Computed values

Crystal; Symmetry; System; Method; Energy of formation [eV/atom]; measured
BaCdAu₂(CN)₆; P1, no. 1; -; r2SCAN; 0.05; -
VCoPt; Imm2, no. 44; NM calculation; r2SCAN; -0.25; -
ZrTe₂Cl₅; P1̄, no. 2; -; r2SCAN+rVV10; -1.47; -
KBaSi4; C2221; -; r2SCAN; -0.17; -
lithium carbonate; P4₂mc, no. 105; -; r2SCAN; -1.99; Li2CO3 (C2/c): formation enthalpy = -1215.9 kJ/mol (298 K)
CuMoCl₄; P1̄, no. 2; -; r2SCAN+rVV10; -1.02; -
RbTiF₃; Pm3̄m, no. 221; -; r2SCAN; -3.13; -
CrVO5; P4/n; -; r2SCAN+U; -1.97; -
LiGd2MoO6; C2/m; -; r2SCAN; -2.95; -
ordered FeSe₀.₅S₀.₅; P4mm, no. 99; -; r2SCAN+rVV10; -0.46; -
magnesium arsenide; P4̄m2, no. 115; -; BEEF-vdW; -0.57; Mg3As2 (phase not stated): formation enthalpy = -440 kJ/mol (298 K, Knudsen effusion mass spectrometry)
TiNi₆Al; P4/mmm, no. 123; -; r2SCAN; -0.45; -
lithium hexafluorotantalate; R3̄, no. 148; -; r2SCAN+rVV10; -3.51; -
CsTl₄BrF₄; P4mm, no. 99; -; r2SCAN+rVV10; -1.82; -
Ba₆Zn₅Ga₅Si₂; P6̄m2, no. 187; -; r2SCAN; -0.44; -
LiLuO₂; I4₁/amd, no. 141; -; HSE06; -3.02; -
CrNb₂S₄; Cc, no. 9; -; r2SCAN+rVV10; -1.23; -
CsMgP; P4/nmm, no. 129; -; HSE06; -0.70; -
CuCrF₅; P1̄, no. 2; -; r2SCAN+U; -2.50; -
LiCoFeF₆; P321, no. 150; -; r2SCAN+U; -2.68; -
Zr₃As; I4̄, no. 82; -; r2SCAN; -0.82; -
Ba₃Ni₂O₄(PO₄)₂; R3̄m, no. 166; -; r2SCAN+U; -2.43; -
lanthanum(III) telluride; Fddd, no. 70; NM calculation; PBE; -1.55; La2Te3 (I-43d): formation enthalpy = -724 kJ/mol (298 K)
BaCo₂O₄; Ama2, no. 40; -; r2SCAN; -1.76; -
YIr₂B; P6₂22, no. 180; -; PBE; -0.68; -
CsMn₄P₃; P4/mmm, no. 123; -; r2SCAN+rVV10; -0.66; -
LiSnF₃; P6₃mc, no. 186; -; HSE06+D3; -2.60; -
Sc₃Ti(BO₃)₄; R32, no. 155; -; PBE; -2.82; -
orthorhombic PdSe2; Pbca; -; r2SCAN+rVV10; -0.31; -
Ba₂Ru₃In; R3̄m, no. 166; -; r2SCAN; 0.26; -
Na₄Fe₂ZnP₄; I4̄2m, no. 121; -; r2SCAN; -0.41; -
ilmenite-type lithium niobate; R3̄, no. 148; -; HSE06; -2.63; LiNbO3 (R3c): formation enthalpy = -1338 kJ/mol